When MgIn₂ in P6̄2m is calculated with DFT (PBEsol), the direction-averaged ωp is 8.609 eV, the bare in-plane plasma frequency ωp,ab is 8.611 eV, the intraband plasma frequency ωp (E ∥ c) is 8.605 eV, the directionally averaged resistivity–mean free path product is 8.448 10⁻¹⁶ Ω m², the ρλ perpendicular to the c-axis is 8.671 10⁻¹⁶ Ω m² and the ρλ along the c-axis is 8.035 10⁻¹⁶ Ω m². When Ti₆Sc₂O in P3̄m1 is calculated with MACE-MPA-0 (machine-learned potential), the ΔHf is -0.58 eV atom⁻¹. When ordered MgTe₀.₂₅Se₀.₇₅ in P4̄3m is calculated with DFT-LDA, the bulk modulus B0 is 48 GPa. When CsInO₂ in R3̄m is calculated with PBEsol+D3, the bulk modulus B0 is 93 GPa. We ran r2SCAN meta-GGA on ordered ScTe₀.₅Se₁.₅ in P1 (-3% biaxial strain in the (010) plane) and found that its cell volume per atom is 25.3 Å³ per atom. We ran HISS on Al₂B₂SbAs₃ in Cm (remark: doubtful) and found that its calculated bandgap energy is 0.41 eV. We ran SOGGA11 on SbRuO₃ in R3c and found that its c33 is 214.8 GPa, its c44 is 101.8 GPa, its highest zone-center phonon frequency of the computed cell is 560.0 cm⁻¹, its Poisson's ratio from the Hill-averaged bulk and shear moduli is 0.335, its aggregate compressional wave velocity VP is 5.604 km/s and its vt (polycrystal) is 2.794 km/s. When 4H-SnS2 in P63mc (+0.75% shear strain between [1-100] and [11-20]) is calculated with r²SCAN+D3(BJ)-ATM, the strain-induced change in total energy is 0.202 meV per atom and the shear stress component is 0.370 GPa. We ran r2SCAN meta-GGA on ordered Ge₀.₈₇₅Sn₀.₁₂₅ in Cm and found that its lowest ω_opt(Γ) (< 0 if imaginary) is 54.52 cm⁻¹. When NaK₂Br₃ in I4/mmm is calculated with DFT (PBEsol), the c13 is 5.75 GPa, the c33 is 39.05 GPa, the c44 is 5.83 GPa, the Poisson's ratio from the Hill-averaged bulk and shear moduli is 0.273, the aggregate compressional wave velocity VP is 3.123 km/s and the vt (polycrystal) is 1.746 km/s. We ran mBJ on AgTaO3 in C2/m (+1.6% biaxial strain in the (010) plane) and found that its calculated bandgap energy is 2.80 eV. We ran WC on LaSc₂Ga₃ in P4/mmm (-1.6% biaxial strain in the (001) plane) and found that its DOS near EF (about ±0.2 eV) is 0.519 states/eV per atom. When La₂Pd₂Ge in Immm is calculated with MACE-MPA-0 (machine-learned potential), the ΔHf is -0.85 eV atom⁻¹. We ran PET-OMat-S (machine-learned potential) on Pt8AgAu in P2/m and found that its cell volume per atom is 15.9 Å³ per atom. When Sr₃GeO₄ in Amm2 is calculated with vdW-DF2 (remark: without LO-TO splitting), the ω_max(Γ) is 445 cm⁻¹. We ran HSE06 hybrid DFT on InTaSe₄ in P2/c (+1% uniaxial strain along [100]) (remark: doubtful) and found that its calculated bandgap energy is 0.31 eV.